{"formula": "A15 IrCr3", "case": "Mg atom occupying an Ir lattice site, 12.5% Mg doping", "xc": "HSE06", "average DOS within approximately ±0.4 eV of the Fermi level [states/eV per atom]": 0.707}
{"formula": "Nb2RuPd5", "sg": "Pbam", "case": "neutral Pd-on-Ru antisite, 32-atom cell", "xc": "PBEsol", "average DOS within approximately ±0.4 eV of the Fermi level [states/eV per atom]": 0.854}
{"formula": "Ti2ScLiO6", "sg": "Pmc2_1", "case": "Pb atom occupying a Li lattice site, sublattice concentration 1/4", "xc": "HLE16", "total spin magnetic moment of the cell [μ_B]": 1.001, "maximum local spin moment [μ_B]": 0.230}
{"formula": "AlCu2Pt(010)", "sg": "C2/m", "case": "8.3 Å thick", "xc": "r2SCAN", "remark": "doubtful", "average DOS within approximately ±0.2 eV of the Fermi level [states/eV per atom]": 0.367}
{"formula": "ZnHgS2(11-20)", "sg": "R3m", "case": "5.9 Å thick", "xc": "HSE06", "E_surf [J m⁻²]": 0.30}
{"formula": "AgPt9Fe2", "sg": "P4/mmm", "case": "neutral Ag vacancy, simulation box of 48 atoms", "xc": "PBEsol", "avg. 1NN radial relaxation around the defect (+ outward, − inward) [angstrom]": -0.067, "maximum host-atom displacement [angstrom]": 0.082}
{"formula": "ST12 germanium", "case": "Mg at a substitutional site (site 1 of 2), sublattice concentration 1/48", "xc": "PBEsol", "ΔE_sub [eV]": 1.05}
{"formula": "Sb2Se2Te", "sg": "R3m", "case": "Cl substituting for Se (6-fold site), 1 in 14", "xc": "r²SCAN+D3(BJ)", "ΔE_sub [eV]": -0.18}